DFT results

hydroxylated m-ZrO2(-111) at a bridging OH coverage of 4.5 nm⁻², N atom (in C4H12NSi; bonded to 2 C and Si, and to Zr of the surface) of the adsorbed product of the step O-H* + SiH2(NEt2)2 → O-SiH2(NEt2)* + HNEt2, coverage 0.75 per nm²; r2SCAN+rVV10 (remark: the product may have lower forms); bond length N-C 1.48 Å; bond length N-Si 1.76 Å; bond length N-Zr (to the surface) 2.75 Å; height above the adsorbate-free surface's top heavy atom 1.4 Å